AgFeCl6 (silver iron chloride) (P-1) | r2SCAN+rVV10 | density: 3.31 g/cm³ | energy above competing phases: 51 meV/atom | cohesive energy: 2.76 eV/atom